Compound  Symmetry  System  Theory  Result
Nb₂Pt₃S₂Se₈  C2/m, #12  -  r²SCAN+D3(BJ)  energy of formation -0.63 eV/atom
HgP2  Cm  (11-20) surface, 6.7 Å film  HSE  calculated band gap 0.00 eV